Computed values

Compound	Symmetry	Case	Method	Result
rock-salt LuS	Fm-3m	-	r2SCAN	computed electronic band gap 0.00 eV
Ba2CdZnO2S2	P3m1	(11-20) surface, 6.1 Å film	r²SCAN+rVV10	E_vac − E_CBM 2.13 eV
Au2V3	I4/mmm	(110)-oriented surface, 4.3-Å-thick slab	r2SCAN	average DOS within approximately ±0.2 eV of the Fermi level 0.841 states/eV per atom
Hf2CN4	P-3m1	(11-20)-oriented surface, 8.8-Å-thick slab	HISS+SOC	E_vac − E_CBM 2.50 eV